Calculated properties

r²SCAN+U gives 1:2 ordered perovskite barium cobalt niobate (300 K) an a-axis κ_ph within one 100 nm crystallite of 3.7 W/(m K), a b-axis lattice thermal conductivity of a single 100 nm grain of 3.7 W/(m K) and a c-axis κ_ph within one 100 nm crystallite of 3.0 W/(m K). r2SCAN gives L21 Ni2VGa (remark: without LO-TO splitting) a highest optical phonon frequency at Γ of 227 1/cm. r2SCAN predicts that ZnPdPt2O6 (Cmmm) has a vibrational contribution to the free energy at 50 K of 73 meV atom⁻¹, a vibrational contribution to the free energy at 100 K of 71 meV atom⁻¹, a vibrational contribution to the free energy at 200 K of 63 meV atom⁻¹, a vibrational contribution to the free energy at 298 K of 47 meV atom⁻¹, a vibrational contribution to the free energy at 600 K of -34 meV atom⁻¹ and a vibrational contribution to the free energy at 1000 K of -197 meV atom⁻¹. r²SCAN + spin-orbit coupling gives monoclinic PbO2 (lead(IV) oxide) (C2/m) (remark: The undoped crystal's own electrons and holes change the coefficient by 10 μV/K or more up to 10¹⁹ per cm³ at 300 K, up to 10²⁰ at 600 K and up to 10²¹ at 900 K, and the second set's often at heavier doping and lower temperature too. Those values, of which some even have their sign reversed, hang on the gap, and on giving electrons and holes the same relaxation time. r2SCAN usually makes a gap too narrow. HSE06 gives these bands a gap of 0.77 eV) a Seebeck coefficient S of the undoped material in its most conductive direction at room temperature of -130 μV/K, a Seebeck coefficient S of the undoped material in its most conductive direction at 600 K of -87 μV/K, a Seebeck coefficient S of the undoped material in its most conductive direction at 900 K of -80 μV/K, a Seebeck coefficient α without doping (second most conductive axis, T = 300 K) of -172 μV/K, a Seebeck coefficient α without doping (second most conductive axis, T = 600 K) of -119 μV/K and a Seebeck coefficient α without doping (second most conductive axis, T = 900 K) of -108 μV/K. HSE06 + spin-orbit coupling predicts that holes in ScF3 (Pm-3m) has a Seebeck coefficient S at T = 900 K and doping concentration 1e+18 cm⁻³ of 910 μV/K, a Seebeck coefficient S at T = 900 K and doping concentration 1e+19 cm⁻³ of 712 μV/K, a Seebeck coefficient S at T = 900 K and doping concentration 1e+20 cm⁻³ of 513 μV/K and a Seebeck coefficient S at T = 900 K and doping concentration 1e+21 cm⁻³ of 315 μV/K. r²SCAN+U predicts that Sr6NiRu2O12 (C2/m) has a convex hull distance ΔE_hull of 0.0 meV atom⁻¹ and a density of 5.65 g cm⁻³. HSE06 + spin-orbit coupling gives p-type carriers in monoclinic K2Cd(N3)4 (C2/m) a peak τ-scaled power factor σS²/τ at room temperature of 15 ×10¹⁰ W/(m K² s), a peak τ-scaled power factor σS²/τ at 600 K of 23 ×10¹⁰ W/(m K² s) and a peak τ-scaled power factor σS²/τ at 900 K of 26 ×10¹⁰ W/(m K² s). r²SCAN+U and HSE06 gives BaLuCuFeO5 (P4mm) (remark: signs depend on the cell's orientation) a piezoelectric stress coefficient e15 of 0.46 C/m², a piezoelectric stress coefficient e31 of 0.17 C/m² and a piezoelectric stress coefficient e33 of 2.32 C/m². PBEsol + spin-orbit coupling gives HfSn (P213) a maximum phonon energy of 24 meV. r2SCAN gives Sc2OSe2 (C2/m) an average self-force constant of Sc of 165 N/m, an average self-force constant of O of 186 N/m and an average self-force constant of Se of 106 N/m. r2SCAN predicts that orthorhombic Tb3GaO6 (Cmc2_1) (remark: signs depend on the cell's orientation) has an ionic contribution to the Pockels coefficient r33 of 1.46 pm/V, an ionic contribution to the Pockels coefficient r23 of -0.83 pm/V, an ionic contribution to the Pockels coefficient r51 of -0.71 pm/V, an ionic contribution to the Pockels coefficient r13 of -0.52 pm/V and an ionic contribution to the Pockels coefficient r42 of -0.46 pm/V. r2SCAN predicts that Sc3SiSe2 (C2/c) has a maximum phonon energy of 44 meV. HSE06 + spin-orbit coupling gives electrons in Y(CN2)F (P21/m) a peak τ-scaled power factor σS²/τ at room temperature of 5.7 ×10¹⁰ W/(m K² s), a peak τ-scaled power factor σS²/τ at 600 K of 15 ×10¹⁰ W/(m K² s) and a peak τ-scaled power factor σS²/τ at 900 K of 24 ×10¹⁰ W/(m K² s). r2SCAN gives Tb2SnS5 (Pbam) (at 300 K) a cubic anharmonic force as a percentage of the harmonic force at classical thermal displacements of 17, a percent of heat-carrying phonon scattering due to four-phonon processes of 5 and a percentage contribution of tunneling to thermal conductivity of 6. r²SCAN + spin-orbit coupling predicts that orthorhombic TiNiGe (Pnma) (remark: The undoped crystal's own electrons and holes change the coefficient by 10 μV/K or more up to 10²¹ per cm³ at 300 K, up to 10²¹ at 600 K and up to 10²¹ at 900 K, and the second set's often at heavier doping and lower temperature too. Those values, of which some even have their sign reversed, hang on the overlap, and on giving electrons and holes the same relaxation time. HSE06 gives these bands no gap) has an undoped Seebeck coefficient α at room temperature (scattering rate ∝ DOS) of -24 μV/K, an undoped Seebeck coefficient α at 600 K (scattering rate ∝ DOS) of -25 μV/K and an undoped Seebeck coefficient α at 900 K (scattering rate ∝ DOS) of -23 μV/K. HSE06 + spin-orbit coupling gives tetragonal TlAlSe2 (I4/mcm) a Seebeck coefficient along a at zero doping and T = 600 K of 151 μV/K, a Seebeck coefficient along a at zero doping and T = 900 K of 118 μV/K, an intrinsic Seebeck coefficient along the c axis at 600 K of -703 μV/K and an intrinsic Seebeck coefficient along the c axis at 900 K of -513 μV/K. r2SCAN gives ZnAl4As4Se (R3m) a specific isochoric heat capacity c_v at T = 298 K of 0.403 J g⁻¹ K⁻¹. r2SCAN gives triclinic ZnTaO3F (P-1) (300 K) a median mean free path of heat-carrying phonons of 12 nm, a v_median of heat-carrying phonons of 2.4 km/s and a median τ_ph (heat carriers) of 5.2 ps. r²SCAN+rVV10 gives orthorhombic Hg2CdSeS2 (Cmc2_1) a spontaneous electric polarisation (P_s) of 51.2 μC/cm², a ferroelectric switching barrier (upper bound) of 84.2 meV atom⁻¹, an upper bound on the polar well depth of 84.2 meV atom⁻¹, an intrinsic coercive field E_c (upper bound) of 16.9 MV/cm and an energy of the nonpolar reference structure relative to the polar phase of 84.2 meV atom⁻¹. HSE06 + spin-orbit coupling predicts that p-type carriers in orthorhombic Ag2GeSeS2 (Cmc2_1) has a peak τ-scaled power factor σS²/τ at room temperature of 12 ×10¹⁰ W/(m K² s), a peak τ-scaled power factor σS²/τ at 600 K of 29 ×10¹⁰ W/(m K² s) and a peak τ-scaled power factor σS²/τ at 900 K of 40 ×10¹⁰ W/(m K² s). In experiments on W2C (hexagonal), the cohesive energy is 8.44 eV per atom (atomization energy from thermochemical data at 298 K). r2SCAN gives trigonal W2C (tungsten semicarbide) (P-31m) a Fermi-level density of states g(E_F) in the presence of SOC of 0.54 per eV per atom and a cohesive energy with SOC of 7.58 eV per atom. r2SCAN predicts that hexagonal EuTl2 (P6_3/mmc) has a pressure derivative of the highest mode frequency of 5.3 cm-1/GPa, a Grüneisen constant of the highest-frequency vibration of 1.70, a minimum Grüneisen coefficient of vibrational modes with wavenumbers of at least 50 cm-1 of 0.4 and a bulk modulus of elasticity of 35 GPa. r²SCAN+rVV10 and r²SCAN gives hexagonal NaBaP (P-62m) a dimensionless Fröhlich coupling strength for electrons of 1.09, an electron-polaron binding energy E_b of 34 meV, a m*_pol (electron) of 0.49 m_0, a hole Fröhlich coupling constant of 1.14, a hole polaron stabilization energy of 36 meV and a polaron-renormalised hole mass of 0.50 m_0. r2SCAN predicts that cubic LiRhO2 (Fd-3m) has a static dielectric constant κ of 23.7. r²SCAN + spin-orbit coupling predicts that orthorhombic Na2AuSb (Cmcm) (remark: The undoped crystal's own electrons and holes change the coefficient by 10 μV/K or more up to 10¹⁹ per cm³ at 600 K and up to 10¹⁹ at 900 K, and the second set's often at heavier doping and lower temperature too. Those values, of which some even have their sign reversed, hang on the gap, and on giving electrons and holes the same relaxation time. r2SCAN usually makes a gap too narrow. HSE06 gives these bands a gap of 0.53 eV) has a thermoelectric power of the undoped crystal at room temperature of -1 μV/K, a thermoelectric power of the undoped crystal at 600 K of -33 μV/K and a thermoelectric power of the undoped crystal at 900 K of -54 μV/K. r2SCAN predicts that rhombohedral YBiO3 (R-3) has an average self-force constant of Y of 224 N/m, an average self-force constant of Bi of 197 N/m and an average self-force constant of O of 134 N/m. r²SCAN+rVV10 and r²SCAN gives BaSrMgSbP (Cmc21) a dominant Raman mode frequency of 274 1/cm, a % of total integrated Raman intensity in the dominant peak of 23, a scattering efficiency per unit path length and solid angle of the strongest Raman peak of 880 ×10⁻⁹ per cm per sr, a total Raman efficiency S_tot of 3900 ×10⁻⁹ per cm per sr and an average electronic contribution to the dielectric constant of 8.01. r2SCAN gives rhombohedral AgZnAl2 (R-3m) a phonon energy ħω below which 50% of the resistivity ρ(77 K) arises of 11 meV. r²SCAN + spin-orbit coupling predicts that orthorhombic Li7Ge2 (Cmmm) (remark: The undoped crystal's own electrons and holes change the coefficient by 10 μV/K or more up to 10²¹ per cm³ at 300 K, up to 10²¹ at 600 K and up to 10²¹ at 900 K, and the second set's often at heavier doping and lower temperature too. Those values, of which some even have their sign reversed, hang on the overlap, and on giving electrons and holes the same relaxation time. r2SCAN can close a real gap. HSE06 gives these bands no gap) has a Seebeck coefficient along a at zero doping and T = 300 K of -15 μV/K, a Seebeck coefficient along a at zero doping and T = 600 K of -30 μV/K, a Seebeck coefficient along a at zero doping and T = 900 K of -38 μV/K, a Seebeck tensor component S_bb at room temperature without doping of -8 μV/K, a Seebeck tensor component S_bb at 600 K without doping of -16 μV/K and a Seebeck tensor component S_bb at 900 K without doping of -17 μV/K. r2SCAN predicts that ScNbB4 (Immm) has a transition temperature T_c calculated with μ* set to 0.10 of 0.00 K and a transition temperature T_c calculated with μ* set to 0.16 of 0.00 K. r²SCAN+U and HSE06 gives triclinic ScCrV2O6 (P1) a highest polar LO phonon frequency of 756 1/cm. r2SCAN gives monoclinic Mg3MoN4 (C2/m) (300 K) a κ_ph ∥ a of 20 W/(m K), a b-axis lattice thermal conductivity of 17 W/(m K) and a c-axis lattice thermal conductivity of 18 W/(m K).